DFT results

Compound & Space group & System & Functional & Result \\
\hline
CoO2 & C2/m & - & r²SCAN+U & energy of formation -0.86 eV/atom \\
AlInO3 & P6_3/mmc & - & HSE & calculated least direct gap 4.44 eV; density 5.83 g/cm³; energy above competing phases 36 meV/atom \\
B2C2Ca & I4/mcm & - & r²SCAN+rVV10 & net moment 0.00 μB/atom \\
Al5As2PSe3 & Pmm2 & - & HSE & calculated least direct gap 1.95 eV \\
Au7Pd3 & C2/m & - & r²SCAN & net moment 0.00 μB/atom \\
Ag10Al2Sr & P4/nmm & - & r²SCAN & shear modulus 27 GPa; Young's modulus 75 GPa \\
MnPt2Ti & P4/mmm & (101) surface plane & r²SCAN & surface energy 2.07 J/m2 \\
CaO4Se & I4_1/a & (001) surface plane & r²SCAN+rVV10 & ionization energy 7.93 eV \\
BiMnO5V & P-1 & - & r²SCAN+U & bulk modulus 54 GPa \\
CTiZr & Imma & - & r²SCAN & volume 15.4 Å³/atom \\
Al2EuIr2 & P4/nmm & - & r²SCAN & energy of formation -0.87 eV/atom \\
Ba2F6OTi & Cc & - & TASK & calculated excess of the least direct gap over the band gap in TASK 0.00 eV \\